tetragonal SrRuCuGe2 (I-4m2) by DFT (r2SCAN) → germanium electric field gradient (Vzz) -8.85 ×10²¹ V/m², (Vxx − Vyy)/Vzz at the Ge site 0.46, unsigned quadrupole coupling constant (QCC) of Ge 41.9 MHz, highest zero-field quadrupole resonance frequency of the Ge nuclei 6.86 MHz
trigonal NaCoGaF6 (P-31c) by r2SCAN+U → magnetisation μ0M 0.31 T
trigonal Hf3V8Sn (P3m1), 119Sn Mössbauer parameters by DFT (r2SCAN) → isomeric shift of Sn referred to CaSnO3 or SnO2 1.31 mm/s, Sn quadrupole splitting 0.18 mm/s, tin electric field gradient (Vzz) -2.11 ×10²¹ V/m², (Vxx − Vyy)/Vzz at the Sn site 0.24
orthorhombic MnIn2IO8 (Cmmm) by DFT (r2SCAN) → splitting between the top valence band and the next same-spin band 0.37 eV
rhombohedral Zr6CON2 (R3) by DFT (r2SCAN) → unscreened Drude plasma energy 2.73 eV, smallest eigenvalue of the unscreened plasma frequency tensor 2.50 eV, first (lowest) plasmon energy 16.64 eV, fraction of incident sunlight absorbed by an opaque specimen 49 %, luminous transmittance T_lum for a 10 nm thin film 37 %, width of the energy range where the principal components of Re ε differ in sign 0.00 eV
monoclinic SrCa2ScSe4 (P2/m) by r2SCAN+rVV10 → width of the energy range where the principal components of Re ε differ in sign 0.18 eV, average interband contribution to Im(ε) in the 800–2500 nm range 1.2
tetragonal TiVCo2 (P4/mmm) by DFT (r2SCAN) → average atomic basin volume of titanium from Bader analysis 9.5 Å^3, average atomic basin volume of vanadium from Bader analysis 10.8 Å^3, average atomic basin volume of cobalt from Bader analysis 15.2 Å^3
tetragonal SrRh2GeSi (I4mm) by DFT (r2SCAN) → modulus of rigidity (G) 65.7 GPa, elastic modulus 159 GPa, Poisson ratio 0.21, calculated density 7.07 g/cm^3, bulk modulus of elasticity 81.0 GPa, A^U 0.98
VMnFe (P3m1) by DFT (r2SCAN) → real dielectric function ε1(633 nm) 2.9, imaginary part of the dielectric function at 633 nm 28
monoclinic LiPuBr3 (P21/m) by r2SCAN+U → convex hull distance ΔE_hull 16 meV/atom, calculated density 5.01 g/cm^3
triclinic Al17O21N3 (P1) by r2SCAN shifted to the HSE06 gap → long-wavelength limit of the optical refractive index n∞ 1.74, high-frequency dielectric constant 3.04, refractive index at 589 nm 1.76, zero-frequency electronic birefringence Δn(0) 0.014, birefringence Δn at 589 nm 0.014, V-number 72
Nb2SiTe4 (P2/m) by r2SCAN+rVV10 → absorptive part of the interband relative permittivity at 0.5 eV 2.7, absorptive part of the interband relative permittivity at 0.75 eV 9.1, absorptive part of the interband relative permittivity at 1 eV 12, absorptive part of the interband relative permittivity at 1.25 eV 9.7, absorptive part of the interband relative permittivity at 1.5 eV 8.0, absorptive part of the interband relative permittivity at 2 eV 12